Calculated properties

r2SCAN+U run on Cd3MnO4 (Pmn21, orthorhombic) finished: E_f = -1.4 eV per atom
r2SCAN run on La3Ti2Ge4N11 (P4), (120) surface (remark: may be polar) finished: E_surf = 1.6 J/m²